ordered Ge2.5Si0.5N4 in I-4, (100) biaxial strain, ε = -3% by PBEsol => E(ε) − E(0) 15.26 meV/atom, average in-plane stress (tensile positive) -7.076 GPa
ordered Hf0.75Zr0.25O2 in P-42m, +1% uniaxial strain parallel to [001] by PBEsol => E(ε) − E(0) 0.993 meV/atom, axial stress under uniaxial loading (tensile positive) 2.885 GPa
ordered BaZr0.5Ti0.5O3 in Fm-3m, (001) biaxial strain, ε = +1.5% by PBE => E(ε) − E(0) 5.577 meV/atom, average in-plane stress (tensile positive) 4.397 GPa
aluminum orthophosphate in I-4, (001) biaxial strain, ε = -0.75% by MACE-MPA-0 (machine-learned potential) => E(ε) − E(0) 0.232 meV/atom, average in-plane stress (tensile positive) -0.304 GPa
ordered Hf0.25Zr0.5Ti0.25N in Pmm2, (001) biaxial strain, ε = -3% by MACE-MPA-0 (machine-learned potential) => E(ε) − E(0) 32.36 meV/atom, average in-plane stress (tensile positive) -15.65 GPa
tetragonal ruthenium sesquisilicide in P-4c2, -1.5% uniaxial strain parallel to [001] by PET-MAD-S 1.6+D3(BJ) (machine-learned potential) => E(ε) − E(0) 2.427 meV/atom, axial stress under uniaxial loading (tensile positive) -3.720 GPa
kesterite copper zinc tin sulfide, (001) biaxial strain, ε = +0.8% by PBEsol => E(ε) − E(0) 0.576 meV/atom, average in-plane stress (tensile positive) 0.667 GPa
ordered SrZr0.5Ti0.5O3 in I4/m, (001) biaxial strain, ε = +1.5% by MACE-MPA-0 (machine-learned potential) => E(ε) − E(0) 4.982 meV/atom, average in-plane stress (tensile positive) 3.916 GPa
Pb3CdSe4 in C2/m, (100) biaxial strain, ε = +1.5% by PBE => E(ε) − E(0) 2.722 meV/atom, average in-plane stress (tensile positive) 1.000 GPa
GeBiSbTe4, two-dimensional crystal, in-plane strain: +2%, biaxial by PET-OMAD-S (machine-learned potential) => E(ε) − E(0) 4.171 meV/atom, average in-plane stress σ2D (+ tensile, − compressive) 1.415 N/m
ordered Mg0.125Zn0.875O in C2/m, (001) biaxial strain, ε = +1% by PET-OMAD-S (machine-learned potential) => E(ε) − E(0) 1.501 meV/atom, average in-plane stress (tensile positive) 2.431 GPa
orthorhombic platinum monogermanide, (001) biaxial strain, ε = +0.5% by SevenNet-0 (machine-learned potential) => E(ε) − E(0) 0.251 meV/atom, average in-plane stress (tensile positive) 0.496 GPa
cubic barium titanium oxide, (001) biaxial strain, ε = -2% by PET-OMat-S (machine-learned potential) => E(ε) − E(0) 10.62 meV/atom, average in-plane stress (tensile positive) -6.748 GPa
niobia in P2_1/m, +2.4% uniaxial strain parallel to [100] by PET-OMAD-S+D3(BJ) (machine-learned potential) (remark: doubtful: it relaxed to a cell whose proportions differ from the given one's by over 8%) => E(ε) − E(0) 2.178 meV/atom, axial stress under uniaxial loading (tensile positive) 1.590 GPa
wurtzite zinc(II) sulfide, (0001) biaxial strain, ε = +1.2% by PBE+D3 => E(ε) − E(0) 2.213 meV/atom, average in-plane stress (tensile positive) 1.923 GPa
lutetium tantalate in P2/c, (001) biaxial strain, ε = +3% by PBE (remark: doubtful) => E(ε) − E(0) 16.68 meV/atom
Si4GeC3 in P-43m, +1% uniaxial strain parallel to [111] by MACE-MPA-0 (machine-learned potential) => E(ε) − E(0) 1.009 meV/atom, axial stress under uniaxial loading (tensile positive) 2.543 GPa
TaVP2 in C2, (001) biaxial strain, ε∥ = +1%, ε⊥ = 0 by r2SCAN => E(ε) − E(0) 4.158 meV/atom, average in-plane stress (tensile positive) 4.593 GPa
CoWP in Pnma, +3.6% shear, axes [010] and [001] by PET-MAD-S 1.6 (machine-learned potential) => E(ε) − E(0) 4.617 meV/atom, shearing stress 3.449 GPa
Al2CS in R-3m, +1% uniaxial strain along [1-100], other dimensions held by SevenNet-l3i5 (machine-learned potential) => E(ε) − E(0) 0.960 meV/atom, axial stress under uniaxial loading (tensile positive) 2.435 GPa
MoSi3C4 in P3m1, +4.5% shear, axes [11-20] and [1-100] by MACE-MPA-0 (machine-learned potential) => E(ε) − E(0) 8.585 meV/atom, shearing stress 5.566 GPa
TiBiFe2O6 in R3, (0001) biaxial strain, ε = -1% by MACE-MPA-0 (machine-learned potential) => E(ε) − E(0) 1.520 meV/atom, average in-plane stress (tensile positive) -1.941 GPa
FeCoSi4 in R-3m, -1.2% biaxial strain in the (0001) plane by PBEsol (remark: doubtful) => E(ε) − E(0) 2.824 meV/atom
ordered Mg0.75Zn0.25O in P4/mmm, -4.5% uniaxial strain parallel to [001] by LDA => E(ε) − E(0) 18.63 meV/atom, axial stress under uniaxial loading (tensile positive) -15.19 GPa
CoNi6Cu in P4/mmm, -1.6% uniaxial strain parallel to [001] by EAM (force field) => E(ε) − E(0) 1.108 meV/atom, axial stress under uniaxial loading (tensile positive) -1.956 GPa
delta-WN in P-6m2, +1% biaxial strain in the (0001) plane by PBE (remark: doubtful) => E(ε) − E(0) 3.939 meV/atom
zinc-blende cadmium telluride, -4.5% uniaxial strain parallel to [111] by r2SCAN+rVV10 => E(ε) − E(0) 11.27 meV/atom, axial stress under uniaxial loading (tensile positive) -2.150 GPa
TiO2 in P3221, +1.6% uniaxial strain along [1-100] by PET-MAD-S 1.6 (machine-learned potential) => E(ε) − E(0) 0.636 meV/atom, axial stress under uniaxial loading (tensile positive) 0.621 GPa
ε-InSe in P-6m2, +3% biaxial strain in the (0001) plane by LDA => E(ε) − E(0) 11.01 meV/atom, average in-plane stress (tensile positive) 2.066 GPa
NbNO in I4_1md, +1% uniaxial strain parallel to [110] by PET-OMat-S (machine-learned potential) => E(ε) − E(0) 0.646 meV/atom, axial stress under uniaxial loading (tensile positive) 1.528 GPa
L12 trinickel silicide, (001) biaxial strain, ε = +1% by GFN1-xTB (tight binding) => E(ε) − E(0) 0.943 meV/atom, average in-plane stress (tensile positive) 0.607 GPa
AuAg2Cu2In7 in P2, (001) biaxial strain, ε∥ = -3%, ε⊥ = 0 by MACE-MPA-0 (machine-learned potential) => E(ε) − E(0) 16.96 meV/atom, average in-plane stress (tensile positive) -4.745 GPa